Calculated properties

- tetragonal Zr₂CN [P4/mmm, #123], (110) facet, 6.9 Å film: r²SCAN WF 2.8 eV
- SnCu intermetallic, thin film exposing the (10-10) face, about 11 Å thick, with Al for the outermost Sn: PBEsol (remark: doubtful) average DOS within approximately ±0.2 eV of the Fermi level 0.443 states/eV per atom
- rhombohedral Ti₂NO [R-3m, #166], (11-20) facet, 4.5 Å film: PBEsol average DOS within approximately ±0.2 eV of the Fermi level 0.793 states/eV per atom
- CdCl2-type CdBr₂, 2D slab, 1 layer: r²SCAN+D4 EA 3.7 eV
- triclinic lithium tin tungsten oxide (Li₈SnWO₈) [P-1, #2]: PBE (remark: doubtful: the cell and its end members may not have kept one structure) excess enthalpy over a mechanical mixture of I4/m Li₄WO₄ and I4/m Li₄SnO₄ -64.19 meV per atom
- monoclinic NaNO₃ [C2/c, #15], Ge dopant on a N site (Ge_{N}), 1 in 6: PBE total magnetic moment per cell 0.980 μB, maximum site-projected spin moment 0.132 μB
- ZrZn3 [P63/mmc]: PBEsol theoretical density 7.595 g/cm³, average nearest-neighbor distance 2.695 Å, lattice parameter a 5.814 Å, cell length c 4.293 Å, mean bond length at the Zr site for 12-fold coordination 2.848 Å, mean bond length at the Zn site for 12-fold coordination 2.806 Å
- rock-salt ZnO, (001) facet, 6.5 Å film: HSE06@PBE theoretical band-gap energy 2.3 eV; vs measured: bulk ZnO (hexagonal, P63mc): band gap = 3.3 eV